Simulation summary

ZnTiWO6 in R3 by r2SCAN -> ρ 6.31 g/cm³, decomposition energy (negative if stable) 94 meV/atom, cohesive energy E<sub>c</sub> 5.91 eV per atom
tetragonal ZnPt(CN)<sub>4</sub> in P4<sub>2</sub>/mcm by r2SCAN -> ρ 3.14 g/cm³, decomposition energy (negative if stable) 225 meV/atom, cohesive energy E<sub>c</sub> 5.58 eV per atom
tetragonal NaAlSnS<sub>4</sub> in I-4 by r²SCAN+rVV10 -> ρ 2.80 g/cm³, decomposition energy (negative if stable) 40 meV/atom, cohesive energy E<sub>c</sub> 3.94 eV per atom
orthorhombic TaOCl<sub>3</sub> in Immm by r²SCAN+rVV10 -> ρ 4.25 g/cm³, decomposition energy (negative if stable) 10 meV/atom, cohesive energy E<sub>c</sub> 5.10 eV per atom
tetragonal KLi<sub>2</sub>BN<sub>2</sub> in I4/mmm by r2SCAN -> ρ 2.16 g/cm³, decomposition energy (negative if stable) -48 meV/atom
tetragonal Cu<sub>2</sub>ZnO<sub>4</sub> in I4<sub>1</sub>/amd by r2SCAN -> ρ 5.57 g/cm³, decomposition energy (negative if stable) 36 meV/atom, cohesive energy E<sub>c</sub> 3.84 eV per atom
NaSrSb in Pnma by r²SCAN+rVV10 -> ρ 4.08 g/cm³, decomposition energy (negative if stable) 7 meV/atom, cohesive energy E<sub>c</sub> 2.98 eV per atom
V<sub>2</sub>SnC MAX phase by PBEsol -> ρ 7.34 g/cm³, DOS at the Fermi level 0.74 per eV per atom